TlSe-type InGaTe2 (space group I4/mcm) / r²SCAN+rVV10 / mass density 6.12 g cm⁻³ / energy relative to the most stable decomposition products 79 meV/atom / energy of cohesion 3.02 eV atom⁻¹ / D(EF) 0.05 per eV per atom
rhombohedral Zr2BCl2 (space group R-3m, rhombohedral) / rev-vdW-DF2 / mass density 4.59 g cm⁻³ / energy relative to the most stable decomposition products -57 meV/atom / D(EF) 0.24 per eV per atom